GW (G₀W₀@r2SCAN) predicts that SrC2O4·H2O (space group No. 2) has a calculated band gap of 7.5 eV.

HSE predicts that CeI2O6F2 (space group No. 33) has a calculated band gap of 2.8 eV.

r²SCAN predicts that AlAg3Sc4 (space group No. 123) has a calculated band gap of 0.0 eV.

r2SCAN+rVV10 gives La6AsP3S2 (space group No. 12) a calculated band gap of 0.0 eV.